Simulation summary

Task: estimate the r2SCAN+rVV10//rev-vdW-DF2 result for the reaction Al(acac)(CH3)2* → Al(acac)(CH3)* + CH3* on Al-terminated Ni2Al3(10-11) (acac: acetylacetonate) (remark: this method puts whole depositions too far uphill).
Answer: energy of reaction with all species adsorbed separately -0.25 eV

Q: What does RPBE//r2SCAN+rVV10 give for the etch step (*Si)3SiCl + Br2(g) → (*Si)2SiBrCl + *SiBr (Br2 breaking the Si-Si back bond) on Si(111), with one Cl on each top Si atom (1.15 nm² cell) (remark: not checked against measurements; a ligand bridges two atoms, which the equation doesn't show; other bonds change too)?
A: The ΔE_rxn (separated reactants → product) is 4.34 eV.

Q: What does rev-vdW-DF2 give for the RhCl(CO)* → RhCl* + CO* step on a mixed Al/Rh-terminated RhAl(110) slab carrying 4.0 co-adsorbed Cl per nm² (1.01 nm² surface supercell) (remark: this method puts whole depositions too far uphill; the layer rearranges into a higher form than its reference, and a lower one may exist)?
A: The energy of reaction with all species adsorbed separately is 0.63 eV.

Q: What does rev-vdW-DF2//r2SCAN+rVV10 give for the ligand transfer F* + AlH(CH3)2 → H* + AlF(CH3)2, which hands H to a top La atom (originally bonded to 9 F) on LaF3(0001) (1.33 nm² cell) (remark: not checked against measurements; a ligand lies under the surface in that form)?
A: The net reaction energy including product desorption, relative to the separated reactants, for the lowest-energy surface form found is 0.27 eV.

Task: estimate the r2SCAN+rVV10 result for the reaction Si-O + CH3OH → Si-OCH3 + H-O of one molecule with one Si-O bond in HfSiO4 in the amorphous state (single typical site: bond length 1.62 Å, Si under attack with 4 O neighbors, departing O with 2 Si neighbors and a bond angle of 133°) (remark: this method missed its lab check on reaction energies; a learned potential made the glass; other bonds change too; the search is unsure in glasses with a metal).
Answer: energy of the product minus that of the free molecule plus the empty glass 0.68 eV

Q: What does RPBE//rev-vdW-DF2 give for the reaction Zr(CH3O)(MeCp)2(CH3)* + H* → Zr(CH3O)(MeCp)(CH3)* + MeCpH* on Al-terminated D023-ZrAl3(110) (MeCpH: 1-methylcyclopentadiene) (remark: this method puts whole depositions too far uphill)?
A: The energy of reaction with all species adsorbed separately is -0.22 eV.

Task: estimate the rev-vdW-DF2 result for the reaction CH3OH* → CH3O* + H* on Al-terminated NiAl(100) (remark: not checked against measurements).
Answer: energy of reaction with all species adsorbed separately -1.49 eV

Q: What does HSE06-D3(BJ)//r2SCAN+rVV10 with a ωB97M-V cluster correction give for the reaction O-SiH2(NHtBu)* + OH → O-SiH(NHtBu)* + H2O (hydrogen abstraction by a radical; following O-H* + SiH2(NHtBu)2 → O-SiH2(NHtBu)* + tBuNH2; the grafted Si is bonded to one O of the surface) on (101)-oriented alpha-cristobalite SiO2 with a silanol number of 4.9 OH/nm2 (all single silanols) (1.63 nm² surface cell) (remark: not checked against measurements)?
A: The E_rxn (non-interacting reactants to non-interacting products) is -1.14 eV, the net energy change for adsorption plus surface reaction, starting from separated reactants and excluding product desorption is -1.25 eV and the ΔE for desorption of the volatile product is 0.10 eV.

Task: estimate the HSE06-D3(BJ)//r2SCAN+rVV10 result for the reaction AsH2* + H* → AsH* + H2(g) (elimination from an adsorbed fragment; the group's H leaves with the other site's H) at the two atoms of one dimer (Ge-AsH2 and Ge-H) on otherwise H-covered Ge(001) with a (2×1) reconstruction (surface cell area 2.56 nm²) (remark: not checked against measurements).
Answer: reaction energy to separated products at the most favorable site found 0.90 eV

Task: estimate the r2SCAN+rVV10//rev-vdW-DF2 result for the reaction Si2H6* → 2 SiH3* on Rh(111) precovered with 11.9 F per nm² (1.01 nm² cell) (remark: not checked against measurements; an adsorbed state may be short-lived; it may split as it lands; the slab's lower magnetic state isn't used).
Answer: energy of reaction with all species adsorbed separately 0.29 eV

Q: What does rev-vdW-DF2 on r2SCAN+rVV10 geometries give for the reaction Hf-O + HBr → Hf-Br + H-O of one molecule with one Hf-O bond in amorphous Hf2Si2O5N2 (mean over 3 typical bonds) (remark: the same calculation in r2SCAN+rVV10 missed its lab check on reaction energies; a learned potential made the glass; the search is unsure in glasses with a metal; many such bonds gave no path; at some sites the attacked bond doesn't fully break)?
A: The energy of the product minus that of the free molecule plus the empty glass is 1.63 eV.

Q: What does ωB97M-V//r2SCAN+rVV10 give for the reaction O-H* + NiCp2 → O-Ni(C5H5)* + CpH (first ligand exchange) on monoclinic HfO2(-111) ALD starting surface with 2.3 terminal hydroxyls and 2.3 bridging hydroxyls (OH) per nm² (surface cell area 1.31 nm²) (remark: not checked against measurements; a structure isn't fully relaxed)?
A: The reaction energy with both reactants and products at infinite separation is 0.25 eV and the energy cost of desorbing the gaseous product from the surface is 0.60 eV.

Q: What does r2SCAN+rVV10//rev-vdW-DF2 give for PH* dissociation to H* and P* on the Cu(111) surface (remark: not checked against measurements)?
A: The energy of reaction with all species adsorbed separately is -0.11 eV.

Q: What does r2SCAN on r2SCAN+rVV10 geometries give for the reaction Mg-O + HF → Mg-F + H-O of one molecule with one Mg-O bond in CaMgSi2O6 in the amorphous state (3-bond average, typical sites) (remark: the same calculation in r2SCAN+rVV10 missed its lab check on reaction energies; a learned potential made the glass; the search is unsure in glasses with a metal; many such bonds gave no path; at some sites the attacked bond doesn't fully break)?
A: The energy of the product minus that of the free molecule plus the empty glass is -0.42 eV.

Task: estimate the PBE0-D3(BJ) on r2SCAN+rVV10 geometries result for the reaction Al-O + HCl → Al-Cl + H-O of one molecule with one Al-O bond in Al3O3N in the amorphous state (minimum from a search over such bonds) (remark: the same calculation in r2SCAN+rVV10 missed its lab check on reaction energies; a learned potential made the glass; the search is unsure in glasses with a metal; the attacked bond doesn't fully break).
Answer: energy of the product minus that of the free molecule plus the empty glass -0.11 eV

Q: What does r2SCAN+rVV10//rev-vdW-DF2 give for the elementary step HCHO* → CH2* + O* on CH2CHCHCH2-covered Ru(0001) with 2.0 preadsorbed CH2CHCHCH2 per nm² (1.02 nm² surface supercell) (remark: not checked against measurements)?
A: The energy of reaction with all species adsorbed separately is -0.99 eV.